First-principles data

BaPb14Ti16SnO48 in #99 (pair: Pb Sn) was studied in a learned potential, where its lowest two-atom swap energy from a machine-learned potential (MLIP-relaxed cells, no DFT relaxation) equals -0.05 eV and its machine-learned potential energy difference, lowest competing ordering minus the given structure, in cells relaxed by that potential and not by DFT (smallest cells, or any size if clearly below that structure) equals -1 meV/atom.

Cu2TiSe3 in #21 (temperature: 600, bands: hse06, carriers: holes, doping: 19) was studied in phonons at Γ and the response to a field (r2SCAN+rVV10), where its zero-frequency dielectric constant ε(0) given to AMSET equals 10.4 and its effective polar phonon energy equals 23 meV.

The (13-2) face of Ta6O in #15 was studied in r2SCAN, where its γ_surf equals 2.33 J m-2.

Within HSE06, RbBaSr3MgSbTe4 in #129 is found to have a calculated E_gap of 0.81 eV.

Within PBEsol, K2ZnTiSe4 in #121 is found to have a theoretical density of 4.16 g/cc and a formation energy with respect to competing phases of 49 meV/atom.

Within r2SCAN, CsInHf7O16 in #1 is found to have a compression modulus of 121 GPa.

MgAl2Se4 in I-42m (bands: hse06, direction: fastest, kelvin: 300, field: 100, length: 50) was studied in ensemble Monte Carlo (on r2SCAN's valleys corrected by HSE06), where its peak electron drift velocity equals 1.52 10⁷ cm/s, its field E at which electron vd reaches 90% of v_max equals 53 kV/cm, its drop in electron drift velocity from its peak to its value at twice the peak field equals 16 %, its electron drift velocity at 100 kV/cm equals 1.48 10⁷ cm/s, its average electron energy at 100 kV/cm equals 0.222 eV and its transient electron drift velocity averaged over the initial 50 nm at 100 kV/cm equals 1.71 10⁷ cm/s.

K2GaAlSn4 in Cc (temperature: 600, bands: hse06, carriers: holes, doping: 19) was studied in perturbation theory (r2SCAN), where its high-frequency dielectric constant ε∞ used in the AMSET calculation equals 18.8.

calcium metatantalate in #162 was studied in PBE0, where its magnetic moment per atom equals 0.00 μB per atom.

sodium disilicate in #4 was studied in r2SCAN, where its magnetic moment per atom equals 0.00 μB per atom.

Within r2SCAN+rVV10, ordered SnSb0.5As1.5 in #44 is found to have a shear modulus of elasticity of 29 GPa and a modulus of elasticity of 75 GPa.

SrCdSn2O6 in #2 (bands: hse06, direction: fastest, kelvin: 300, field: 300, length: 50) was studied in ensemble Monte Carlo (on r2SCAN's valleys corrected by HSE06), where its peak electron drift velocity equals 2.28 10⁷ cm/s, its field E at which electron vd reaches 90% of v_max equals 310 kV/cm, its electron drift velocity at 300 kV/cm equals 2.02 10⁷ cm/s, its average electron energy at 300 kV/cm equals 0.224 eV, its transient electron drift velocity averaged over the initial 50 nm at 300 kV/cm equals 1.90 10⁷ cm/s and its longitudinal electron mobility (∥ E, Monte Carlo) equals 160 cm2/V·s.

Na4Hf3O7(O2) in #19 was studied in r2SCAN0, where its formation energy equals -2.77 eV atom⁻¹.

CsRbLuGaO4 in Pca21 was studied in r2SCANh, where its magnetic moment per atom equals 0.00 μB per atom.

Within r2SCAN+U, Ca2AgNi2(AsO4)3 in #14 is found to have a formation energy of -1.86 eV atom⁻¹.

Zn4SbPI2 in #121 was studied in r2SCAN+rVV10, where its magnetic moment per atom equals 0.00 μB per atom.